Relaxed structures from a DFT study of C on Si's site next to interstitial Na in SiO2 (P3221)

They can include metastable forms and reference structures, such as a clean host or a free molecule. Learned potentials proposed many of the starting structures, and made any amorphous part.

A periodic cell (CNaO96Si47, charge +2, net moment 1 μB), relaxed in r2SCAN:
145
Lattice="-12.2978 4.2601 0 -2.4596 -12.7802 0 7.3787 4.2601 10.8319" pbc="T T T"
Si -3.62 -6.313 0.035
Si -6.076 -2.071 0.04
Si -10.967 -1.983 0.005
Si -6.097 -10.491 0.077
Si -8.422 2.136 0.071
O -11.964 -6.227 0.436
O -4.564 -10.294 0.542
O -7.047 -6.03 0.619
O -2.139 -6.021 0.603
O -9.505 -1.73 0.623
O -12 2.609 0.645
O -4.62 -1.833 0.685
O -6.983 2.253 0.739
O -2.136 -11.121 1.04
O -2.164 -2.54 1.036
O -9.56 1.741 1.13
O -9.507 -6.763 1.162
O -4.596 -6.757 1.243
O -7.078 -2.554 1.208
O -11.987 -2.433 1.173
O -4.499 1.806 1.349
Si -3.572 -10.806 1.716
Si -11.011 -6.572 1.706
Si -6.086 -6.53 1.816
Si -1.164 -6.484 1.802
Si -8.54 -2.255 1.811
Si -3.577 -2.313 1.817
Si -11.005 2.019 1.791
Si -5.986 1.903 1.959
O -1.648 0.593 2.346
O -11.5 -7.93 2.42
O -9.134 -3.621 2.426
O 0.721 -3.631 2.365
O -6.634 -7.907 2.453
O -1.693 -7.854 2.466
O -4.072 -3.682 2.532
O -6.431 0.515 2.641
O -11.081 -5.36 2.779
O -3.487 -9.691 2.885
O -6.042 -5.405 2.983
O -1.167 -5.351 2.952
O -3.449 -1.184 2.962
O 1.394 -1.168 2.983
O -8.462 -1.132 2.968
O -6.039 3.091 3.049
Si -10.172 -4.236 3.488
Si -7.544 -8.531 3.63
Si -2.612 -8.543 3.599
Si -5.089 -4.286 3.636
Si -0.212 -4.204 3.556
Si -2.551 0.018 3.555
Si -9.974 4.255 3.6
Si -7.529 -0.039 3.695
O -11.115 -3.096 4.13
O -8.504 -7.383 4.248
O -1.126 -3.032 4.173
O 1.372 1.148 4.203
O -8.453 1.163 4.241
O -3.495 1.177 4.163
O -3.595 -7.452 4.321
O -6.03 -3.144 4.278
O -9.306 -4.901 4.696
O 0.701 -4.831 4.732
O -1.597 -0.523 4.744
O -1.689 -9.152 4.774
O -9.05 3.666 4.786
O -4.128 3.664 4.794
O -4.265 -4.961 4.878
O -6.748 -0.698 4.953
Si -8.716 -6.239 5.336
Si 1.204 -6.245 5.305
Si -3.614 -6.304 5.436
Si -1.125 -1.935 5.362
Si 1.292 2.233 5.392
Si -8.522 2.277 5.413
Si -3.579 2.253 5.364
Si -6.161 -2.092 5.492
O -9.585 -1.794 5.851
O 0.337 -1.801 6.016
O -7.054 2.533 6.033
O -2.134 2.504 6.035
O 2.755 2.472 6.038
O -2.206 -6.05 6.13
O -7.296 -5.825 6.103
O -4.731 -1.851 6.181
O 0.29 -6.742 6.543
O -2.161 -2.416 6.505
O -4.589 1.691 6.495
O -7.208 -2.688 6.611
O 2.795 -2.5 6.591
O 0.312 1.711 6.564
O -7.105 6.036 6.611
O -4.597 -6.884 6.717
Si -8.677 -2.168 7.111
Si -3.576 -2.251 7.226
Si 1.315 -2.295 7.204
Si -1.147 1.968 7.199
Si 3.703 1.986 7.244
Si -5.998 2.09 7.162
Si -1.138 -6.54 7.256
C -5.418 -6.802 7.671
O -1.703 0.603 7.848
O -1.623 -7.939 7.89
O 3.006 -7.711 7.907
O -3.94 -3.716 7.858
O 0.802 -3.681 7.859
O 3.226 0.601 7.892
O -3.723 4.983 7.89
O -6.536 0.837 8.002
O 3.782 -5.195 8.11
Na -7.465 -4.658 8.073
O -5.765 3.375 8.134
O -5.54 -5.749 8.427
O -1.08 -5.419 8.412
O -3.541 -1.17 8.418
O 1.339 -1.174 8.367
O -1.064 3.096 8.361
O 3.753 3.127 8.393
Si -0.145 -4.257 9.037
Si 2.281 -0.056 9.035
Si -7.524 0.012 8.963
Si -2.613 0.003 9.039
Si -0.099 4.193 9.039
Si -4.893 4.373 9
Si 2.128 -8.459 9.062
Si -4.717 -4.374 9.069
O -5.775 5.606 9.518
O -5.954 -3.465 9.583
O -1.088 -3.093 9.636
O 1.356 1.079 9.703
O -3.553 1.157 9.674
O -1.054 5.348 9.667
O 1.18 -7.409 9.792
O 3.831 -3.259 9.8
O -6.591 -0.907 9.908
O 5.712 3.697 10.075
O 0.746 -4.866 10.245
O 3.235 -0.703 10.164
O -1.673 -0.597 10.207
O 0.799 3.578 10.222
O -4.067 3.688 10.175
O -3.836 -4.924 10.26
Si -6.06 -2.206 10.674
Si -1.137 -1.99 10.82
Si 6.244 2.335 10.796

A periodic cell (CNaO96Si47, net moment 1 μB), relaxed in r2SCAN:
145
Lattice="-12.2978 4.2601 0 -2.4596 -12.7802 0 7.3787 4.2601 10.8319" pbc="T T T"
Si -6.117 -10.51 0.033
Si -8.556 -6.255 0.004
Si -3.646 -6.19 0.01
Si -1.271 -2.127 0.044
Si -6.086 -2.001 0.002
O -4.648 -10.294 0.642
O -4.621 -1.772 0.641
O -12.087 2.463 0.622
O -7.132 2.531 0.64
O -7.101 -6.059 0.668
O -2.179 -5.981 0.652
O -9.506 -1.763 0.662
O -12.061 -5.763 0.757
O -2.157 -11.067 0.933
O -9.612 -6.713 1.133
O -11.981 -2.458 1.142
O -9.603 1.88 1.094
O -4.627 -6.752 1.169
O -2.22 -2.61 1.23
O -7.059 -2.536 1.173
O -4.669 1.826 1.208
Si -3.547 -10.817 1.708
Si -6.089 -6.551 1.82
Si -1.144 -6.504 1.781
Si -11.055 -6.432 1.808
Si -8.515 -2.29 1.825
Si -3.678 -2.281 1.85
Si -11.042 2.017 1.795
Si -6.137 2.043 1.828
O -11.593 -7.855 2.371
O -1.587 -7.908 2.426
O -1.609 0.575 2.374
O -6.594 -7.947 2.455
O -9.05 -3.673 2.456
O -4.233 -3.634 2.505
O -11.509 0.627 2.454
O -6.625 0.646 2.469
O -3.423 -9.723 2.893
O 1.311 -1.11 2.935
O -6.051 -5.449 3.004
O -1.084 -5.391 2.959
O -8.42 -1.189 3.005
O -3.545 -1.123 2.96
O -6.085 3.167 2.992
O -10.889 -5.433 3.076
Si -2.54 -8.55 3.548
Si -7.549 -8.512 3.631
Si -0.158 -4.253 3.622
Si -2.564 0.014 3.557
Si -10.007 4.274 3.562
Si -9.962 -4.255 3.659
Si -5.138 -4.298 3.664
Si -7.496 -0.034 3.651
O -3.504 -7.394 4.129
O 1.359 1.134 4.248
O -3.48 1.195 4.161
O -8.419 -7.323 4.286
O -6.075 -3.182 4.339
O -10.873 -3.08 4.28
O -1.089 -3.1 4.256
O -8.466 1.077 4.301
O -9.04 3.615 4.68
O -1.651 -9.133 4.767
O -4.17 -4.933 4.792
O 0.761 -4.869 4.799
O -9.019 -4.829 4.841
O -6.52 -0.65 4.788
O -1.673 -0.601 4.754
O -4.173 3.633 4.8
Si -3.596 -6.335 5.339
Si -1.178 -1.982 5.429
Si -3.608 2.239 5.384
Si -8.539 2.258 5.401
Si 1.311 2.255 5.406
Si -8.497 -6.22 5.461
Si 1.287 -6.245 5.458
Si -6.115 -2.053 5.499
O -2.17 -6.064 6.032
O -7.08 2.504 6.046
O 2.78 2.462 6.037
O -7.048 -5.956 6.129
O 0.28 -1.727 6.074
O -2.169 2.499 6.064
O -4.683 -1.941 6.219
O -9.616 -1.709 6.205
O -4.607 -6.963 6.437
O -4.626 1.663 6.5
O 0.266 -6.803 6.579
O -7.194 -2.484 6.599
O -2.181 -2.484 6.58
O 2.742 -2.45 6.57
O 0.306 1.769 6.572
O -7.044 6.042 6.619
Si -5.954 -6.508 7.173
Si -1.185 -6.54 7.22
Si 1.289 -2.234 7.229
Si -6.057 1.971 7.182
Si -1.158 1.977 7.212
Si 3.77 1.987 7.217
Si -3.61 -2.368 7.345
Si -8.575 -2.189 7.344
O -1.678 0.583 7.824
O -1.706 -7.917 7.877
O -3.809 -3.861 7.944
O 0.763 -3.624 7.857
O -6.606 0.634 7.886
O 3.264 0.607 7.879
O 3.256 -7.846 8.036
O -4.102 5.029 7.979
O -5.596 -5.275 8.208
O -5.9 3.123 8.303
O -1.103 -5.404 8.368
O 1.372 -1.132 8.41
O -1.09 3.07 8.404
O 3.786 3.132 8.361
O 3.807 -5.32 8.491
O -3.485 -1.212 8.455
C -4.303 -4.908 8.581
Si -0.172 -4.254 9.015
Si -2.577 -0.021 9.027
Si 2.296 0.026 9.041
Si -0.166 4.225 9.038
Si -5.04 4.257 9.034
Si 2.228 -8.533 9.076
Si -7.561 0.12 9.094
O -5.887 -2.532 9.374
O 3.764 -2.933 9.576
O 1.348 1.195 9.621
O -1.109 -3.122 9.676
O -3.504 1.146 9.655
O -6.08 5.298 9.707
O -1.126 5.345 9.682
O 1.281 -7.435 9.758
Na -6.871 -4.327 9.845
O -4.156 -4.909 9.951
O 0.769 -4.886 10.168
O -1.606 -0.581 10.19
O 5.634 3.536 10.205
O -4.085 3.651 10.182
O 0.768 3.655 10.225
O 3.189 -0.515 10.277
O -6.726 -0.278 10.418
Si -6.037 -1.747 10.703
Si -3.576 2.259 10.823
Si -1.179 6.532 10.765
